crystal & space group & system & functional & remark & a$_{iso}$(²⁷Al) [MHz] & axial part b of the aluminum-27 hyperfine interaction (A∥ = A$_{iso}$ + 2b) [MHz] \\
\hline
monoclinic HfZrO$_4$ & No. 7 & O monovacancy adjacent to an Al-for-Zr substitution (V$_\text{O}$–Al$_\text{Zr}$), polar orthorhombic phase, Hf and Zr in alternate (001) planes, charge +2, spin 1/2, on the O site with 2 Hf and 2 Zr at a mean 2.19 Å, about C1 symmetry, nucleus: Al with 6 O at 1.92 to 1.98 Å, part of the defect, 1.95 Å from the atom with the most spin & hybrid DFT (HSE06) & the isotropic part lacks core polarization & -25.2 & 1.04 \\